Ba2Lu2O5 (space group C2/m) by r2SCAN meta-GGA → E$_f$ -3.36 eV/atom
BiAlO$_3$ (space group Pcca) by DFT-LDA (remark: doubtful: it includes the strain energy of another functional's geometry) → E$_f$ -2.38 eV/atom